Simulation summary

Task: estimate the r2SCAN on HSE06 geometries result for the N$_\text{O}$–Ca$_\text{Y}$ pair in cubic Y$_2$O$_3$ in Ia$\bar{3}$, no. 206 (q = +1, S = 1/2, 6-fold coordinated Y site with a mean O–Y distance of 2.28 Å, approximate C1 symmetry).
Answer: sum of Ca atomic spin populations 0.01 electrons, sum of N atomic spin populations 0.70 electrons, sum of O atomic spin populations 0.26 electrons and sum of Y atomic spin populations 0.02 electrons